Simulation summary

1. aluminum diboride in P6/mmm, -1% [0001] uniaxial strain: PBEsol lowest zone-centre optic mode frequency (negative when imaginary) 312.0 1/cm
2. Al2Se5 in I4/m, under biaxial strain of +1% in the (001) plane, other dimensions fixed: PBEsol+D3(BJ)-ATM lowest zone-centre optic mode frequency (negative when imaginary) 99.92 1/cm, average electronic part of the relative permittivity 10.90, long-wavelength refractive index n∞ averaged over polarisation directions 3.301, linear birefringence (e-ray index minus o-ray index) -0.862
3. 15R-SiC in R3m, +1.6% uniaxial strain along [11-20]: PBEsol lowest zone-centre optic mode frequency (negative when imaginary) 160.0 1/cm
4. cadmium tin nitride in I-42d: r²SCAN lowest zone-centre optic mode frequency (negative when imaginary) 103.4 1/cm